Q: What does r2SCAN meta-GGA give for tetragonal Sc4AlInSi4 in P4/m (strained +4.5% in shear between [110] and [001])?
A: The mean distance to the nearest neighbour is 2.563 Å, the shortest distance from Al to its first shell of neighbours is 2.578 Å and the longest distance from Al to its first shell of neighbours is 2.579 Å.